Simulation summary

subsurface O migration toward the Si-terminated (112) surface of tetragonal-phase WSi₂, oxygen overlayer of 4.8 atoms/nm² (4 per cell), most loosely bound atom migrating from its most stable interstitial site in the top 2.15 Å to its most stable adsorption site, others left adsorbed / rev-vdW-DF2 (remark: not checked against measurements; a lower route may have been missed; the saddle leads to a state with another adatom moved; not the effective barrier, as the route passes a lower minimum that would trap the atom) / energy of the saddle point relative to the starting site (without zero-point energy): 0.25 eV
inward diffusion of B at the Ir(100) surface, 1.7 B atoms/nm², from its most stable site up to 2.15 Å deep to that 2.15 to 4.3 Å deep / RPBE on rescaled rev-vdW-DF2 geometries (remark: not checked against measurements; the real surface reconstructs, unlike this one; a host atom moved far off its site; the saddle leads to a state with a displaced host atom; not the effective barrier, as the route passes a lower minimum that would trap the atom) / energy of the saddle point relative to the starting site (without zero-point energy): 1.50 eV
outward migration of atomic oxygen at the aluminum-terminated (110) surface of Al₃Ti, 10.0 O/nm² adlayer (7/cell), weakest-bound atom, 2.15–5 Å deep → subsurface ≤ 2.15 Å deep, most stable site of each range, rest on the surface / RPBE on rescaled rev-vdW-DF2 geometries (remark: not checked against measurements; the layer reconstructs the surface, and other reconstructions may be lower; not the effective barrier, as the route passes a lower minimum that would trap the atom) / energy of the saddle point relative to the starting site (without zero-point energy): 0.08 eV
outward migration of nitrogen at the Co/Si-terminated (100) surface of CoSi, nitrogen overlayer of 10.3 atoms/nm² (8 per cell), most loosely bound atom migrating from its most stable interstitial site in the top 2.15 Å to its most stable adsorption site, others left adsorbed / RPBE on rescaled rev-vdW-DF2 geometries (remark: not checked against measurements; metastable, as a structure with a displaced host atom lies lower; a whole plane shifted sideways, so it may depend on the slab's size; the saddle leads to a state with a displaced host atom; not the effective barrier, as the route passes a lower minimum that would trap the atom) / energy of the saddle point relative to the starting site (without zero-point energy): 0.46 eV
inward diffusion of H at the Al/Rh-terminated RhAl(110) surface, the most weakly bound atom of an adsorbed layer of 10.6 H atoms/nm² (8 per cell), with the others left on the surface, from its most stable site up to 2.15 Å deep to that 2.15 to 4.3 Å deep / RPBE on rescaled rev-vdW-DF2 geometries (remark: not checked against measurements; not the effective barrier, as the route passes a lower minimum that would trap the atom) / energy of the saddle point relative to the starting site (without zero-point energy): 0.46 eV
inward diffusion of N at the Ni/Si-terminated NiSi(010) surface, axes b < a < c, the most weakly bound atom of an adsorbed layer of 5.2 N atoms/nm² (3 per cell), with the others left on the surface, from its most stable site up to 2.15 Å deep to that 2.15 to 4.3 Å deep / r2SCAN+rVV10 on rescaled rev-vdW-DF2 geometries (remark: not checked against measurements; not the effective barrier, as the route passes a lower minimum that would trap the atom) / energy of the saddle point relative to the starting site (without zero-point energy): 1.55 eV
P diffusion toward the bulk at the tetragonal MoSi₂(112) surface with Si termination, 1.2 P nm⁻², initial state: lowest-energy site ≤ 2.15 Å deep, final state: lowest-energy site 2.15–4.3 Å deep / r2SCAN+rVV10 on rescaled rev-vdW-DF2 geometries (remark: not checked against measurements; a host atom moved far off its site; metastable, as a structure with a displaced host atom lies over 1 eV lower; the saddle leads to a state with a displaced host atom; not the effective barrier, as the route passes a lower minimum that would trap the atom) / energy of the saddle point relative to the starting site (without zero-point energy): 1.77 eV
inward diffusion of O at the Rh(100) surface, 1.7 O atoms/nm², from its most stable site up to 2.15 Å deep to that 2.15 to 4.3 Å deep / BEEF-vdW on rescaled rev-vdW-DF2 geometries (remark: not checked against measurements; the saddle leads to a state with a displaced host atom; not the effective barrier, as the route passes a lower minimum that would trap the atom) / energy of the saddle point relative to the starting site (without zero-point energy): 2.14 eV